We ran r2SCAN + SOC on holes in SrZn2As2 (space group P-3m1) (remark: The undoped crystal's own electrons and holes change the coefficient by 10 μV/K or more up to 10¹⁹ per cm³ at 900 K, and the second set's often at heavier doping and lower temperature too. Those values hang on the gap, and on giving electrons and holes the same relaxation time. r2SCAN usually makes a gap too narrow. HSE06 gives these bands a gap of 1.05 eV) and found that its Seebeck coefficient at 900 K and a carrier concentration of 1e+18 cm⁻³ is 68 μV K⁻¹, its Seebeck coefficient at 900 K and a carrier concentration of 1e+19 cm⁻³ is 362 μV K⁻¹, its Seebeck coefficient at 900 K and a carrier concentration of 1e+20 cm⁻³ is 200 μV K⁻¹ and its Seebeck coefficient at 900 K and a carrier concentration of 1e+21 cm⁻³ is 84 μV K⁻¹.
When trigonal BaGaPO (space group P3m1) is calculated with r2SCAN (remark: without LO-TO splitting), the highest Γ-point phonon frequency is 570 cm⁻¹.
When monoclinic Ba2SrIrO6 (space group C2/m) (at 300 kelvin) is calculated with r2SCAN, the 50% quantile of the κ_L-weighted phonon frequency distribution for a 100 nm grain size is 62 cm⁻¹ and the 90% quantile of the κ_L-weighted phonon frequency distribution for a 100 nm grain size is 264 cm⁻¹.
When monoclinic Cu2CdSnSeS3 (space group Cm) is calculated with r2SCAN, the one-dimensional rms displacement of Cu atoms at 0 K is 0.055 Å, the one-dimensional rms displacement of Cd atoms at 0 K is 0.046 Å, the one-dimensional rms displacement of Sn atoms at 0 K is 0.039 Å, the one-dimensional rms displacement of Se atoms at 0 K is 0.043 Å and the one-dimensional rms displacement of S atoms at 0 K is 0.052 Å.
We ran r2SCAN + SOC on mobile holes (h⁺) in clinopyroxene CaMgGe2O6 and found that its Seebeck coefficient at 900 K and a carrier concentration of 1e+18 cm⁻³ is 778 μV K⁻¹, its Seebeck coefficient at 900 K and a carrier concentration of 1e+19 cm⁻³ is 580 μV K⁻¹, its Seebeck coefficient at 900 K and a carrier concentration of 1e+20 cm⁻³ is 381 μV K⁻¹ and its Seebeck coefficient at 900 K and a carrier concentration of 1e+21 cm⁻³ is 182 μV K⁻¹.
When rhombohedral CaBiO3 (space group R3) is calculated with r2SCAN, the rms vibrational amplitude of calcium in the c direction at 298 K is 0.086 Å, the rms displacement of Ca perpendicular to c at 298 K is 0.083 Å, the rms vibrational amplitude of bismuth in the c direction at 298 K is 0.079 Å, the rms displacement of Bi perpendicular to c at 298 K is 0.071 Å, the rms vibrational amplitude of oxygen in the c direction at 298 K is 0.101 Å and the rms displacement of O perpendicular to c at 298 K is 0.093 Å.
We ran r2SCAN on Sr3Al2Sn2 (space group Immm) and found that its superconducting T_c for a Coulomb pseudopotential of 0.10 is 0.35 K and its superconducting T_c for a Coulomb pseudopotential of 0.16 is 0.00 K.
We ran r2SCAN on tetragonal TmCu2Ge2 (space group I4/mmm) and found that its electron-phonon resistivity at 300 K is 13.0 micro-ohm cm.
When tetragonal ErBi2O4Br (space group P4/mmm) is calculated with r2SCAN + SOC, the undoped a-axis Seebeck coefficient at 900 K is -649 μV K⁻¹ and the Seebeck coefficient S_c of the undoped material at 900 K is -181 μV K⁻¹.
When monoclinic Sr2FeTaO6 (space group P2_1/c) (at 300 kelvin) is calculated with r2SCAN+U, the lattice contribution to the thermal conductivity is 3.3 W m⁻¹ K⁻¹, the lattice thermal conductivity κ_pure of isotopically pure material is 3.3 W m⁻¹ K⁻¹, the κ_lat (grain size 100 nm) is 2.9 W m⁻¹ K⁻¹, the lattice heat diffusivity is 1.2 mm²/s, the constant-volume volumetric heat capacity ρc_v is 2.67 MJ/(m³ K) and the heat-capacity-weighted anharmonic linewidth (% of frequency) is 3.3.
We ran r2SCAN+U on triclinic K2Co(SeO4)2·2H2O (space group P-1) and found that its specific heat capacity at constant volume c_V (T = 298 K) is 0.684 J g⁻¹ K⁻¹.
We ran r2SCAN on hexagonal BaSr2Y6O12 (space group P-6) and found that its F_vib including zero-point energy at 50 K is 52 meV per atom, its F_vib including zero-point energy at 100 K is 50 meV per atom, its F_vib including zero-point energy at 200 K is 39 meV per atom, its F_vib including zero-point energy at 298 K is 19 meV per atom, its F_vib including zero-point energy at 600 K is -81 meV per atom and its F_vib including zero-point energy at 1000 K is -272 meV per atom.
When orthorhombic LaAsS (space group Pnma) is calculated with r2SCAN + SOC (remark: The undoped crystal's own electrons and holes change the coefficient by 10 μV/K or more up to 10¹⁸ per cm³ at 300 K, up to 10¹⁹ at 600 K and up to 10²⁰ at 900 K, and the second set's often at heavier doping and lower temperature too. Those values, of which some even have their sign reversed, hang on the gap, and on giving electrons and holes the same relaxation time. r2SCAN usually makes a gap too narrow. HSE06 gives these bands a gap of 0.11 eV), the σ/τ (undoped, 300 K) is 1.2 ×10¹⁸ per Ω m s, the σ/τ (undoped, 600 K) is 5.2 ×10¹⁸ per Ω m s and the σ/τ (undoped, 900 K) is 9.9 ×10¹⁸ per Ω m s.
When monoclinic silicon (Si) (space group C2/m) (at 600 kelvin) is calculated with r2SCAN, the median mean free path of heat-carrying phonons is 120 nm, the median phonon group velocity (heat-carrying modes) is 4.3 km s⁻¹ and the median heat-carrier lifetime is 25 ps.
We ran HSE06 + SOC on mobile holes (h⁺) in tetragonal Y2MoSiO8 (space group I-4) (remark: The holes are so heavy that they may hop rather than move in bands, which the calculation assumes) and found that its Seebeck coefficient at room temperature and a carrier concentration of 1e+18 cm⁻³ is 819 μV K⁻¹, its Seebeck coefficient at room temperature and a carrier concentration of 1e+19 cm⁻³ is 620 μV K⁻¹, its Seebeck coefficient at room temperature and a carrier concentration of 1e+20 cm⁻³ is 422 μV K⁻¹ and its Seebeck coefficient at room temperature and a carrier concentration of 1e+21 cm⁻³ is 225 μV K⁻¹.
When orthorhombic BaSrGeO4 (space group P2_12_12_1) (at 300 kelvin) is calculated with r2SCAN, the 50% quantile of the κ_L-weighted phonon frequency distribution for a 100 nm grain size is 50 cm⁻¹ and the 90% quantile of the κ_L-weighted phonon frequency distribution for a 100 nm grain size is 284 cm⁻¹.